Computed values

compound  case  theory  remark  BE(Zr 3d5/2) relative to E_vac of the surface prior to adsorption (single-line experimental calibration) [eV]
hydroxylated monoclinic ZrO2(-111), with 4.5 bridging OH per nm²  surface Zr atom (bonded to 7 O and H, and to Si of the adsorbate; 1.2 Å below the adsorbate-free surface's top heavy atom) beside reacted SiH2I2 (split into SiH2 (on O and Zr), I (on Zr) and I (with no bond to the surface)), coverage 0.75 per nm²  HSE06 ΔSCF on r2SCAN+rVV10 geometries  its lab check passed, but had no case like this; its calibration, in a metal, may not carry over; other products may be lower; less sure, as electrons probably drifted into a level that the hole pulls down; less sure for a transition metal in a compound  186.44